Simulation summary

(0001)-oriented wurtzite-phase ZnO, surface-hydroxylated to 5.6 bridging OH groups/nm², C atom (in C2H6In; bonded to 3 H and In; one of 2 alike) of the adsorbed product of the step O-H* + InMe3 → O-InMe2* + CH4, coverage 0.92 × 10¹⁴ cm⁻² by HSE06 ΔSCF on r2SCAN+rVV10 geometries (remark: its lab check passed, but had no case like this; the slab has an unscreened polarization field; the slab's own field lowers the top's lines by roughly 0.2 eV against the substrate's; the product may have lower forms) -> C 1s core-electron binding energy (CEBE) from the adsorbate-free substrate's vacuum level on a scale anchored to one measured line 287.18 eV
m-Hf0.5Zr0.5O2 (111) slab in vacuum (P21/c, 5 cation layers), ordering: alternating Hf/Zr planes, surface substitution: O → 2 F, substitutions per face per cell: 2, cell area: 49 Å² by LDA on r2SCAN+rVV10 geometries (remark: not checked against measurements) -> γ_surf (mean of both faces, relative to the crystal and free HF and H2O at 0 K) 0.1 J/m², E − E_ref (ref.: bulk monoclinic P21/c with isolated HF and H2O at 0 K) 37.6 meV per cation, reaction energy ΔE_r of the pristine film with HF, releasing H2O, per O replaced by 2 F (negative if favourable) -2.225 eV, vacuum-level difference ΔE_vac between the two sides (absolute value) 0.04 eV
low-density amorphous InGaZnO4 (4.75 g/cm³), O atom (of those within 4 Å) whose 1s level changes most at an O vacancy (charge 0) by LAK ΔSCF on r2SCAN geometries (remark: not checked against measurements; a learned potential made the glass; some sites aren't minima in HSE06; some sites include a lasting rearrangement of the glass) -> mean O 1s binding energy of 30 sites minus that of all O atoms in the defect-free film -0.20 eV, minimum ΔE_B(O 1s) over 30 sites, referenced to the mean for O in the defect-free film -1.04 eV, E_b(O 1s, highest of 30 sites) − E_b(O 1s, defect-free film mean) 0.64 eV, O 1s XPS BE shift variability between sites (1 SD, n = 30) 0.47 eV, ΔE_B(O 1s) averaged over the 5 sites with a first coordination shell of 2 In and 1 Ga, measured from the mean O value in the film without defects -0.30 eV, ΔE_B(O 1s) averaged over the 5 sites with a first coordination shell of 2 In and 1 Zn, measured from the mean O value in the film without defects -0.52 eV
interstitial B at the metastable form of the coincidence interface of Al-terminated θ-CuAl2(001) with N-terminated WC-type TaN(0001), one solute per 1.08 nm² of interface, lattice-matched at 3:15 surface cells with a 15° twist, mismatch strain of 0.1% and -3.7% taken up by TaN by r²SCAN (remark: this method missed its lab check; an idealized interface, with no sites tried inside the TaN; the clean interface may be only metastable; a lower structure may exist; the fracture surfaces are metastable; the conductor would break within itself first) -> Rice-Wang strengthening energy per solute atom (positive = strengthening, negative = embrittling), solute remaining on the CuAl2 surface -0.26 eV, solute-induced change in the work of separation per unit area, with the solute left on the CuAl2 fracture surface -0.04 J/m²
one copper adatom on a 1×1 commensurate tantalum overlayer two atomic layers thick on Mo(110) by transition-state theory on PBEsol with r2SCAN+rVV10's prefactor (remark: not checked against measurements; the added element's arrangement is assumed) -> adatom hop rate per path along the easy diffusion direction at 25 °C 8.3e+06 s⁻¹, adatom hop rate per path along the easy diffusion direction at 100 °C 9.2e+07 s⁻¹, adatom hop rate per path along the easy diffusion direction at 250 °C 1.4e+09 s⁻¹, adatom hop rate per path along the easy diffusion direction at 400 °C 6.4e+09 s⁻¹
CH3NCH(a) → CH3N(a) + CH(a), NiAl(110), Al/Ni termination by optB88-vdW//rev-vdW-DF2 (remark: not checked against measurements) -> ΔE_r (each adsorbed species calculated separately) -0.26 eV
hydroxylated (001) surface of monoclinic ZrO2, bearing 7.5 bridging OH groups per square nanometre, reaction O-Hf(NEtMe)3* + H2O → O-Hf(NEtMe)2(OH)* + HNEtMe (co-reactant's ligand exchange; following O-H* + Hf(NEtMe)4 → O-Hf(NEtMe)3* + HNEtMe; the grafted Hf is bonded to two O and one OH of the surface), cell cross-section 1.07 nm² parallel to the surface by transition-state theory on HSE06-D3(BJ)//r2SCAN+rVV10 (remark: r2SCAN+rVV10 missed its lab check on barriers; a higher saddle may lie on the way; the barrier may be largely the molecule's release from another site) -> log10(k/s⁻¹) from the adsorbed state at 300 °C 5.8, log10(k/s⁻¹) from the adsorbed state at 400 °C 6.7
adsorbate-free Ru (0001) facet, C atom (in C8H20N2Si; bonded to 3 H and C; C-C 1.53 Å; one of 3 alike) of reacted SiH2(NHtBu)2 (split into C8H21N2Si (on Ru) and H (on Ru)), coverage 0.63 × 10¹⁴ cm⁻² by PBEsol ΔSCF on r2SCAN+rVV10 geometries (remark: not checked against measurements; other products may be lower; a charge-transfer final state, so the main line may lie higher) -> core-level C 1s binding-energy shift (relative to C bonded to 3 H and C in gaseous SiH2(NHtBu)2, after adding the adsorbate-free surface's work function) -0.31 eV